Calculated properties

r2SCAN+rVV10 run on Ba2SrSnO (Imma) finished: optical absorption per unit volume of a small spherical particle in water between 400 and 700 nm = 17 μm²/μm³, optical absorption per unit volume of a small spherical particle in water between 700 and 1350 nm = 5.2 μm²/μm³
DFT (r2SCAN) run on fcc indium metal finished: optical absorption per unit volume of a small spherical particle in water between 400 and 700 nm = 3.6 μm²/μm³, optical absorption per unit volume of a small spherical particle in water between 700 and 1350 nm = 1.2 μm²/μm³
DFT (r2SCAN) run on Mg4Pt2Ga3 (C2/m) finished: optical absorption per unit volume of a small spherical particle in water between 400 and 700 nm = 18 μm²/μm³, optical absorption per unit volume of a small spherical particle in water between 700 and 1350 nm = 4.4 μm²/μm³
r2SCAN+rVV10 run on Y3In3HfTe8 (R-3m) finished: optical absorption per unit volume of a small spherical particle in water between 400 and 700 nm = 7.8 μm²/μm³, optical absorption per unit volume of a small spherical particle in water between 700 and 1350 nm = 1.2 μm²/μm³
DFT (r2SCAN) run on W3Pt2N (P4_132) finished: optical absorption per unit volume of a small spherical particle in water between 400 and 700 nm = 8.9 μm²/μm³, optical absorption per unit volume of a small spherical particle in water between 700 and 1350 nm = 3.0 μm²/μm³
DFT (r2SCAN) run on Li3Au5 (Cmmm) finished: optical absorption per unit volume of a small spherical particle in water between 400 and 700 nm = 25 μm²/μm³, optical absorption per unit volume of a small spherical particle in water between 700 and 1350 nm = 2.5 μm²/μm³
DFT (r2SCAN) run on Y5NiRh4 (P4/mmm) finished: optical absorption per unit volume of a small spherical particle in water between 400 and 700 nm = 23 μm²/μm³, optical absorption per unit volume of a small spherical particle in water between 700 and 1350 nm = 6.4 μm²/μm³
DFT (r2SCAN) run on Ba5InGa5 (P-6m2) finished: optical absorption per unit volume of a small spherical particle in water between 400 and 700 nm = 15 μm²/μm³, optical absorption per unit volume of a small spherical particle in water between 700 and 1350 nm = 5.5 μm²/μm³
DFT (r2SCAN) run on CaAu5 (F-43m) finished: optical absorption per unit volume of a small spherical particle in water between 400 and 700 nm = 20 μm²/μm³, optical absorption per unit volume of a small spherical particle in water between 700 and 1350 nm = 4.9 μm²/μm³
r2SCAN+rVV10 run on dihydrogen telluride (P2_1/m) finished: optical absorption per unit volume of a small spherical particle in water between 400 and 700 nm = 15 μm²/μm³, optical absorption per unit volume of a small spherical particle in water between 700 and 1350 nm = 1.5 μm²/μm³
DFT (r2SCAN) run on CaCu6In6 (Immm) finished: optical absorption per unit volume of a small spherical particle in water between 400 and 700 nm = 13 μm²/μm³, optical absorption per unit volume of a small spherical particle in water between 700 and 1350 nm = 3.6 μm²/μm³
DFT (r2SCAN) run on Y2PtGa (P4/mmm) finished: optical absorption per unit volume of a small spherical particle in water between 400 and 700 nm = 21 μm²/μm³, optical absorption per unit volume of a small spherical particle in water between 700 and 1350 nm = 4.6 μm²/μm³
DFT (r2SCAN) run on Hf3Ir2Au3 (P-62m) finished: optical absorption per unit volume of a small spherical particle in water between 400 and 700 nm = 15 μm²/μm³, optical absorption per unit volume of a small spherical particle in water between 700 and 1350 nm = 5.1 μm²/μm³
DFT (r2SCAN) run on Sr2Ir4ZnGe3 (P-4m2) finished: optical absorption per unit volume of a small spherical particle in water between 400 and 700 nm = 18 μm²/μm³, optical absorption per unit volume of a small spherical particle in water between 700 and 1350 nm = 5.2 μm²/μm³
DFT (r2SCAN) run on La2Cu3AgAs4 (P-4m2) finished: optical absorption per unit volume of a small spherical particle in water between 400 and 700 nm = 13 μm²/μm³, optical absorption per unit volume of a small spherical particle in water between 700 and 1350 nm = 6.2 μm²/μm³
DFT (r2SCAN) run on PdPt2Cu (R-3m) finished: optical absorption per unit volume of a small spherical particle in water between 400 and 700 nm = 15 μm²/μm³, optical absorption per unit volume of a small spherical particle in water between 700 and 1350 nm = 2.8 μm²/μm³